Simulation summary

Formula & System & Theory & Remark & O 1s binding energy (referenced to the vacuum level of the adsorbate-free surface, calibrated to one measured line) [eV] & O 1s binding energy shift relative to the substrate peak [eV] \\
\hline
OH-terminated α-cristobalite SiO$_2$(101) bearing 4.9 single Si–OH groups per square nanometer & O atom (in a molecule with no bond to the surface; bonded to H and C; accepting 2 H bonds from O, donating an H bond to O) of intact adsorbed MeOH, coverage 0.61 per nm² & PBEsol ΔSCF on r²SCAN+rVV10 geometries & its lab check passed, but had no case like this & 539.18 & 1.24 \\